Computed values

TlCu$_6$S$_4$ in I4/mmm / r²SCAN / density: 6.46 g/cm³